Computed values

| Compound | Symmetry | Case | Method | Result | experimental value |
|---|---|---|---|---|---|
| orthorhombic CdMg₂Te₃ | Cmc2₁ | - | r2SCAN | volume per atom 34 Å^3/atom | - |
| ScZr5N4 | C2/m | - | r2SCAN | spread of the SC gap Δ(k) over the FS (r2SCAN, incl. any SOC correction) 50 %; clean-limit London penetration depth (r2SCAN, with any spin-orbit correction) 76 nm; clean-limit coherence length (r2SCAN, with any SOC correction) 191 nm; λ × mean-squared phonon energy from r2SCAN (SOC correction included, if any) 615 meV²; logarithmic moment ω_log of the Eliashberg spectral function at the r2SCAN level, after any spin-orbit correction 25.7 meV | - |
| rhombohedral Hf₂Mn₃Ni | R-3m | - | r2SCAN | volume per atom 15 Å^3/atom | - |
| orthorhombic O₂Sn | Fdd2 | - | HSE06 | theoretical E_g (direct) 3.79 eV | O2Sn (P42/mnm): band gap 3.6 eV (0 K) |
| Ca2Al2O5 | Ima2 | - | HSE06 | theoretical E_g 5.3 eV | - |
| tetragonal ordered Cd₀.₂Zn₀.₈Se₀.₈S₀.₂ | I-4 | - | HSE06 | volume per atom 23 Å^3/atom | - |
| hexagonal CaCd₇O₈ | P-6m2 | - | Boltzmann equation in the hybrid HSE06 | κ_ph anisotropy ratio (max/min, 300 K, HSE06-BTE) 1.97; min. principal κ_L (300 K, BTE, HSE06) 8.75 W/mK; avg. phonon linewidth/frequency (300 K, BTE, HSE06) 3.40 %; average lattice thermal conductivity at 300 K (HSE06) 11.6 W/mK | - |
| BeZnSn2As4 | I-4 | (102) surface | r2SCAN | surface energy σ 0.8 J/m^2 | - |
| rhombohedral I₂OPa | R3m | - | r²SCAN+rVV10 | ρ 7.67 g cm⁻³; ΔE vs. competing phases -63 meV/atom; atomisation energy per atom 5.37 eV per atom | - |
| PdVO4 | I41md | - | r2SCAN | formation energy per atom -1.6 eV per atom | - |
| TlGaTe2 | I4/mcm | - | HSE06 | theoretical E_g (direct) 1.01 eV | - |
| orthorhombic Co₃Sc₂Ta | Cmmm | - | r²SCAN+rVV10 | transport spin polarization (negative if minority spins dominate) 60 %; root-mean-square Fermi speed ⟨v_F²⟩^(1/2) 4.86 10⁵ m/s; ħω_p (minimum over directions) 2.85 eV; product of bulk resistivity and electron mean free path 18.8 10⁻¹⁶ Ω m²; best-axis resistivity scaling figure of merit ρ_0 × λ 14.7 10⁻¹⁶ Ω m²; resistivity scaling figure of merit ρ_0 × λ (worst axis) 28.4 10⁻¹⁶ Ω m² | - |
| trigonal Ga₃O₁₄Si₂Sr₃Ta | P321 | - | harmonic phonons in HSE06 (as a correction to r²SCAN's) | HSE06 mean phonon frequency ⟨ω⟩ 397 cm^-1; E_ZPE from HSE06 phonons 73.8 meV/atom; minimum phonon frequency over cell-doubling q-points from HSE06 (negative values denote imaginary frequencies) 54 cm^-1; upper limit of the phonon spectrum calculated with HSE06 1046 cm^-1; one-dimensional root-mean-square displacement of oxygen at 0 K (HSE06) 0.0586 Å; average O force constant calculated with the HSE06 hybrid functional 274 N/m | - |
| NaLiTe | Pnma | - | an independent-particle absorption spectrum (r²SCAN, shifted to HSE06's gap) | ν_d 11.0; absorption onset (α = 1 μm⁻¹) 3.25 eV; IPA birefringence Δn(0) in the static limit 0.007; polarization anisotropy of the absorption onset 0.13 eV; static refractive index in the independent-particle approximation 2.25; high-frequency dielectric constant ε_∞ in the independent-particle approximation 5.05 | - |
| Be2TeS | I-42d | - | HSE06+D3 | theoretical E_g (direct) 2.87 eV; theoretical E_g^SOC 2.73 eV; ρ 4.29 g cm⁻³; ΔE vs. competing phases 62 meV/atom | - |
| cubic GaS₈Ti₄ | F-43m | - | r2SCAN | bulk modulus B_0 69 GPa | - |